Computed values

β-MnNi by HSE06 => electronic density of states near the Fermi level (within about 0.4 eV) 0.127 states/eV per atom, spin polarization near EF 98.13 %, largest on-site spin moment 4.070 μB